Simulation summary

When Ta solute at the Σ7(0001) twist GB in hcp Ru (replacing Ru, 0.75 solute atoms per nm²) is calculated with r2SCAN + Landauer transport (remark: this method missed its lab check on pure metals' clean boundaries; may not be converged), the increase in resistance-area product over the clean boundary is 0.010 fΩ m², the resistance-area product is 0.637 fΩ m², the average probability of electron reflection is 51.8 % and the area-normalised Landauer conductance, G/A is 0.8127 ×10¹⁵ S/m².